| formula | space group | functional | result | measured |
|---|---|---|---|---|
| F4NaTi | Pbcn | r²SCAN+U+rVV10 | density 3.13 g/cc; formation energy ΔEcp relative to the most competing phases -25 meV/atom | - |
| C2Ta2Ti | C2/c | DFT (r2SCAN) | density 11.37 g/cc; formation energy ΔEcp relative to the most competing phases 121 meV/atom; atomisation energy per atom 7.90 eV atom⁻¹; DOS(EF) 0.55 per eV per atom | - |
| As2O3 | P21 | r²SCAN+rVV10 | density 4.12 g/cc; formation energy ΔEcp relative to the most competing phases 11 meV/atom; atomisation energy per atom 4.22 eV atom⁻¹ | As2O3 (amorphous): density = 3.79 g/cm³; As2O3 (arsenolite, Fd-3m): cohesive energy = 4.1007 eV per atom (0 K) |
| CrSe2 | P-3m1 | r²SCAN+rVV10 | density 5.74 g/cc; formation energy ΔEcp relative to the most competing phases 43 meV/atom; atomisation energy per atom 3.70 eV atom⁻¹; DOS(EF) 0.49 per eV per atom | - |
| Sc6FeAs2 | P-62m | DFT (r2SCAN) | density 4.39 g/cc; formation energy ΔEcp relative to the most competing phases 23 meV/atom; atomisation energy per atom 4.58 eV atom⁻¹; DOS(EF) 0.77 per eV per atom | - |
| Al2FeLi3O6 | C2/m | r²SCAN+U | density 3.73 g/cc; formation energy ΔEcp relative to the most competing phases 22 meV/atom | - |
| rock-salt ZnS | Fm-3m | DFT (r2SCAN) | density 4.99 g/cc; atomisation energy per atom 2.88 eV atom⁻¹ | ZnS (phase not stated): density = 4100 kg/m³ (Ag-activated scintillator), cohesive energy = 3.16 eV per atom |
| CaMnSe2 | P3m1 | r²SCAN+rVV10 | density 4.07 g/cc; formation energy ΔEcp relative to the most competing phases 134 meV/atom; atomisation energy per atom 4.27 eV atom⁻¹ | - |